| Crystal | Symmetry | Method | Volume per atom [Å³ per atom] |
|---|---|---|---|
| LaCuAuGe2 | I-4m2 | r2SCAN | 19.5 |